Computed values

When melt-quenched amorphous Ti$_{0.48}$Ta$_{0.25}$Hf$_{0.07}$Te$_{0.2}$O$_{2.125}$ is calculated with r2SCAN+rVV10 (remark: a learned potential made the glass; this method failed its lab check; its conductivities tend to be low), the AF thermal conductivity at 600 K is 0.864 W/m·K.
When melt-quenched amorphous Si–C–N–H (27 at.% Si, 48 at.% C, 10 at.% N and 15 at.% H, mass density 2.221 g cm⁻³) is calculated with r2SCAN+rVV10 (remark: a learned potential made the glass; this method failed its lab check; its conductivities tend to be low), the AF thermal conductivity at 100 K is 0.392 W/m·K, the AF thermal conductivity at 150 K is 0.607 W/m·K, the AF thermal conductivity at 200 K is 0.763 W/m·K, the AF thermal conductivity at 250 K is 0.872 W/m·K, the AF thermal conductivity at 400 K is 1.05 W/m·K and the AF thermal conductivity at 500 K is 1.10 W/m·K.
When melt-quenched amorphous La$_{0.95}$Zr$_{0.05}$O$_{1.525}$ is calculated with r2SCAN+rVV10 (remark: a learned potential made the glass; this method failed its lab check; its conductivities tend to be low), the AF thermal conductivity at 100 K is 0.439 W/m·K, the AF thermal conductivity at 150 K is 0.566 W/m·K, the AF thermal conductivity at 200 K is 0.644 W/m·K, the AF thermal conductivity at 250 K is 0.692 W/m·K, the AF thermal conductivity at 400 K is 0.758 W/m·K and the AF thermal conductivity at 500 K is 0.776 W/m·K.
We ran r2SCAN+rVV10 on amorphous Hf53Al19Nb17Zr11 oxide (remark: a learned potential made the glass; this method failed its lab check; its conductivities tend to be low) and found that its AF thermal conductivity at 100 K is 0.395 W/m·K, its AF thermal conductivity at 150 K is 0.562 W/m·K, its AF thermal conductivity at 200 K is 0.691 W/m·K, its AF thermal conductivity at 250 K is 0.786 W/m·K, its AF thermal conductivity at 400 K is 0.946 W/m·K and its AF thermal conductivity at 500 K is 0.997 W/m·K.
We ran r2SCAN+rVV10 on melt-quenched amorphous C–H (95 at.% C and 5 at.% H, mass density 3.254 g cm⁻³) (remark: a learned potential made the glass; the glass is under strong stress; this method failed its lab check; its conductivities tend to be low) and found that its AF thermal conductivity at 600 K is 3.87 W/m·K.
We ran r2SCAN+rVV10 on amorphous In89W11 oxide (remark: a learned potential made the glass; this method failed its lab check; its conductivities tend to be low) and found that its AF thermal conductivity at 600 K is 0.855 W/m·K.
When melt-quenched amorphous Ge$_{23}$S$_{24}$Sb$_{29}$Se$_{24}$ is calculated with r2SCAN+rVV10 (remark: a learned potential made the glass; this method failed its lab check; its conductivities tend to be low), the AF thermal conductivity at 100 K is 0.146 W/m·K, the AF thermal conductivity at 150 K is 0.156 W/m·K, the AF thermal conductivity at 200 K is 0.160 W/m·K, the AF thermal conductivity at 250 K is 0.163 W/m·K, the AF thermal conductivity at 400 K is 0.165 W/m·K and the AF thermal conductivity at 500 K is 0.166 W/m·K.
We ran r2SCAN+rVV10 on amorphous C59H32Si9 at 2.151 g/cm³ (remark: a learned potential made the glass; this method failed its lab check; its conductivities tend to be low) and found that its AF thermal conductivity at 100 K is 0.378 W/m·K, its AF thermal conductivity at 150 K is 0.603 W/m·K, its AF thermal conductivity at 200 K is 0.788 W/m·K, its AF thermal conductivity at 250 K is 0.936 W/m·K, its AF thermal conductivity at 400 K is 1.22 W/m·K and its AF thermal conductivity at 500 K is 1.33 W/m·K.
When melt-quenched amorphous Al$_{0.4}$Mg$_{0.31}$Si$_{0.29}$O$_{1.49}$ is calculated with r2SCAN+rVV10 (remark: a learned potential made the glass; this method failed its lab check; its conductivities tend to be low), the AF thermal conductivity at 100 K is 0.542 W/m·K, the AF thermal conductivity at 150 K is 0.810 W/m·K, the AF thermal conductivity at 200 K is 1.00 W/m·K, the AF thermal conductivity at 250 K is 1.14 W/m·K, the AF thermal conductivity at 400 K is 1.36 W/m·K and the AF thermal conductivity at 500 K is 1.43 W/m·K.
When melt-quenched amorphous SiAlZrO$_x$N$_y$ (Si:Al:Zr = 81:12:7, O:N = 34:66) is calculated with r2SCAN+rVV10 (remark: a learned potential made the glass; this method failed its lab check; its conductivities tend to be low), the AF thermal conductivity at 600 K is 1.46 W/m·K.
We ran r2SCAN+rVV10 on melt-quenched amorphous Ga$_{0.76}$Zn$_{0.24}$O$_{1.38}$ (remark: a learned potential made the glass; this method failed its lab check; its conductivities tend to be low) and found that its AF thermal conductivity at 600 K is 0.930 W/m·K.
When melt-quenched amorphous In$_{0.74}$Sn$_{0.26}$O$_{1.63}$ is calculated with r2SCAN+rVV10 (remark: a learned potential made the glass; this method failed its lab check; its conductivities tend to be low), the AF thermal conductivity at 600 K is 0.876 W/m·K.
We ran r2SCAN+rVV10 on amorphous Ge36As27P7Te30 (remark: a learned potential made the glass; this method failed its lab check; its conductivities tend to be low) and found that its AF thermal conductivity at 100 K is 0.148 W/m·K, its AF thermal conductivity at 150 K is 0.157 W/m·K, its AF thermal conductivity at 200 K is 0.160 W/m·K, its AF thermal conductivity at 250 K is 0.162 W/m·K, its AF thermal conductivity at 400 K is 0.164 W/m·K and its AF thermal conductivity at 500 K is 0.165 W/m·K.
We ran r2SCAN+rVV10 on amorphous Si69H20N11 at 2.355 g/cm³ (remark: a learned potential made the glass; this method failed its lab check; its conductivities tend to be low) and found that its AF thermal conductivity at 600 K is 0.741 W/m·K.
When melt-quenched amorphous As$_{36}$Ge$_{28}$S$_{36}$ is calculated with r2SCAN+rVV10 (remark: a learned potential made the glass; this method failed its lab check; its conductivities tend to be low), the AF thermal conductivity at 100 K is 0.173 W/m·K, the AF thermal conductivity at 150 K is 0.188 W/m·K, the AF thermal conductivity at 200 K is 0.196 W/m·K, the AF thermal conductivity at 250 K is 0.199 W/m·K, the AF thermal conductivity at 400 K is 0.204 W/m·K and the AF thermal conductivity at 500 K is 0.205 W/m·K.
We ran r2SCAN+rVV10 on melt-quenched amorphous Ga$_{23}$Sb$_{30}$Te$_{47}$ (remark: a learned potential made the glass; this method failed its lab check; its conductivities tend to be low) and found that its AF thermal conductivity at 600 K is 0.150 W/m·K.